First-principles data

We ran HSE06 hybrid DFT on a Ge vacancy near the interface of SiO2 on relaxed Si0.75Ge0.25(001) (7.9 Å from interface 1 on the Si0.75Ge0.25 side, at a site with 1 Ge and 3 Si nearest neighbours) (remark: one site in one model; this method missed its lab check) and found that its trap energy ET − Ev in Si0.75Ge0.25 band-edge reference, vertical transition +1 → 0 is 0.20 eV, its E_relax after vertical transition (+1 → 0) is 0.12 eV, its trap energy ET − Ev in Si0.75Ge0.25 band-edge reference, vertical transition 0 → +1 is -0.31 eV, its E_relax after vertical transition (0 → +1) is 0.38 eV and its configuration-coordinate difference ΔQ between the +1 and 0 charge states is 7.1 amu^½ Å. When V_Si near the interface of Si0.75Ge0.25 grown pseudomorphically on Si(001) (depth 0.7 Å in Si (interface 1), site coordinated by 4 Si) is calculated with HSE06 hybrid DFT (remark: one site in one model; one charge is only metastable; a nearby site is lower; a lower state of another sort isn't counted; this method missed its lab check), the trap energy ET − Ev in Si0.75Ge0.25 band-edge reference, vertical transition +2 → +1 is -0.06 eV, the E_relax after vertical transition (+2 → +1) is 0.16 eV and the configuration-coordinate difference ΔQ between the +2 and +1 charge states is 4.6 amu^½ Å.